First-principles data

Crystal  Space group  Method  Energy separation of the spin-split valence bands [meV]  Linear-in-k valence-band spin-splitting parameter [eV Å]  SOC-induced conduction-band spin splitting [meV]  Spin-splitting parameter α of the conduction band [eV Å]
olivine-type SnMg2Se4  -  r2SCAN + spin-orbit coupling  0.00  0.00  0.00  0.00
ilmenite-type VCuO3  R-3, No. 148  r2SCAN + spin-orbit coupling  0.00  0.00  0.00  0.00